Simulation summary

* tetragonal TiBa4Sb4 (P42/nmc), La_Ba: r²SCAN+rVV10 with HSE06 band edges number of singly occupied orbitals in the +1 charge state 0.00, number of singly occupied orbitals in the 0 charge state 1
* Pd(IO3)2 (Pbca), interstitial Li: r²SCAN+rVV10 with HSE06 band edges (remark: further charges may be stable) number of singly occupied orbitals in the +1 charge state 0.00, number of singly occupied orbitals in the 0 charge state 1